Task: estimate the r2SCAN with semicore states result for an O atom (bonded to 4 Zn at 1.93 to 1.99 Å) in amorphous In-Zn mixed oxide with a molar In-to-Zn ratio of 1:5 (pristine structure from quench run 6) (remark: such values missed their lab check; a learned potential made the glass).
Answer: quadrupole coupling C_Q of ¹⁷O 3.53 MHz

Q: What does DFT (r2SCAN) give for a suspended 2.04 nm diameter [100]-oriented nanowire of cubic Ta in Im-3m, No. 229 (60 atoms per unit cell) (remark: not checked against measurements)?
A: The excess energy over the bulk crystal (0 K) is 0.598 eV/atom and the excess energy per nominal surface area (0 K) is 2.71 J/m².

Task: estimate the r2SCAN+rVV10//rev-vdW-DF2 result for the reaction Sc(acac)3* → Sc(acac)2* + acac* on Al/Sc-terminated Al3Sc(111) precovered with 4.9 CH3 per nm² (2.03 nm² cell, acac: acetylacetonate) (remark: the same calculation in rev-vdW-DF2 missed its lab check on clean surfaces' barriers; DFT didn't follow the whole path).
Answer: activation barrier from the adsorbed reactant 1.12 eV and energy of the transition state relative to the gas-phase reactant -0.50 eV

Task: estimate the HSE06//r2SCAN+rVV10 result for anatase TiO2(001) with 1.6 HF per nm² adsorbed on the clean surface (lateral cell area of 1.28 nm²) (remark: a rebuilt layer, which a real surface needn't reach; the starting surface has a lower form).
Answer: highest occupied level of the slab's upper half (relative to vacuum) -8.61 eV and lowest unoccupied level of the slab's upper half (relative to vacuum) -4.91 eV

Task: estimate the DFT (r2SCAN) result for hexagonal VSi2 in P6_222, No. 180 (C40, [-12-1-3](11-21) shear, all other σij = 0).
Answer: lowest phonon frequency (of the zone-centre optical modes, negative if imaginary, at 21% shear strain) 3.56 THz

Q: What does r2SCAN+rVV10 give for the etch step (*O)3Si(CH3) + HF(g) + H2O(g) → (*O)2SiF(CH3) + *OH + H2O(g) (HF breaking the Si-O back bond, with H2O as the proton's relay) on α-cristobalite SiO2(101) with 4.9 × 10¹⁴ Si-CH3 cm⁻² (periodic slab with a lateral area of 1.63 nm²)?
A: The change in the cell's outward dipole (after the step, with any gaseous product gone, from the surface before the step) is -0.01 e Å.

Task: estimate the rev-vdW-DF2//r2SCAN+rVV10 result for the ligand transfer F* + HCOOH → HCOO* + HF, which hands HCOO to a top Al atom (originally bonded to 4 F and 2 O) on glassy AlOF (lateral cell area of 1.39 nm²) (remark: not checked against measurements; one site of one small amorphous model; other bonds change too; the product has a lower form; the starting site has a lower form).
Answer: reaction energy (from the separated reactants to the separated products) 1.31 eV and desorption energy of the gaseous product 1.47 eV

Task: estimate the optB88-vdW//rev-vdW-DF2 result for the dissociation of adsorbed CH3CH2I into adsorbed CH3CHI and H on Cl-precovered Rh(111) (6.0 Cl atoms per nm²) (simulation cell of 1.01 nm² in the surface plane) (remark: the same calculation in rev-vdW-DF2 missed its lab check on clean surfaces' barriers; the clean surface's value is doubtful).
Answer: energy of the transition state less that on the clean surface, both relative to the gas 0.84 eV

Q: What does r2SCAN-D4//ωB97X-D3(BJ) give for the TiBr4···SiHCl reactant complex on the gas-phase insertion pathway to Ti(SiHBrCl)Br3 (multiplicity: singlet) (remark: not checked against measurements)?
A: The enthalpy at 298 K relative to the separated reactants is -72.3 kJ/mol.

Q: What does r2SCAN-D4//ωB97X-D3(BJ) give for the gas-phase abstraction Cu(P(CH3)3)(acac) + NH2 → Cu(CH3C(O)CHC(CH2)O)(P(CH3)3) + NH3 (acac: acetylacetonate) (remark: the same calculation in ωB97M-V missed its lab check on activation energies)?
A: The activation enthalpy at 298 K (from separated reactants, doublet path) is 1.6 kJ/mol.

Task: estimate the DD-PBE0 on HSE06 geometries result for a substitutional Au impurity at the Ga site (AuGa) in wurtzite GaN in P6_3mc, No. 186 (charge +1, spin 3/2, about C3v symmetry, nucleus: Ga with 4 N at 1.94 to 1.95 Å, 5.52 Å from the atom with the most spin, mean of 3 alike).
Answer: quadrupole coupling eQVzz/h of ⁶⁹Ga 2.03 MHz and net spin on the atom (in its Voronoi cell) -0.001 electrons

Task: estimate the DFT (r2SCAN) result for Sn migration by the vacancy mechanism in NbC in Fm-3m (on Nb's site, paired with a vacancy of Nb) (remark: not checked against measurements).
Answer: solute-vacancy binding energy (positive if they attract) 0.05 eV